We ran PBEsol ΔSCF on r2SCAN+rVV10 geometries on a Br atom (in Br3Si; bonded to Si) of reacted SiBr4 (split into Br3Si (on Hf and O) and Br (on Hf)) on clean m-HfO2(-111) (at a coverage of 0.76/nm²) (remark: not checked against measurements; other products may be lower) and found that its Br 3d5/2 core-level shift (CLS) from the line of Br bound to Si in gas-phase SiBr4 is -0.64 eV.